Formula & Space group & Theory & Remark & Highest phonon wavenumber at q = 0 (without LO–TO splitting) [cm-1] \\
\hline
Mg$_6$PtGa$_2$ & P$\bar{6}$2m & PET-OMat-S (machine-learned potential) & without LO-TO splitting & 282 \\